Computed values

[strained cells' stresses (r2SCAN)] Cu2ZnSiTe2Se2 (space group C2): input longitudinal modulus for the AMSET calculation = 102 GPa
[r2SCAN+D4] AuAsS (space group Pca21): theoretical density = 7.61 g cm⁻³, energy relative to competing phases = 2 meV atom⁻¹
[r2SCAN+rVV10] Sc3AsTe (space group P21/m): bulk elastic modulus = 77 GPa
[r2SCAN+rVV10] ZnAlSbTe (space group R3m), (01-15) surface (remark: may be polar): specific surface energy = 0.79 J/m^2